First-principles data

[PBEsol on HSE06 bands+SOC] α-Ge, (001) biaxial strain, ε = +0.75% (remark: doubtful): hole mobility μh normal to the plane of strain at room temperature = 9548 cm²/(V s); vs observed: unstrained Ge (cubic, Fd-3m): hole mobility 1900 cm²/(V s) (300 K)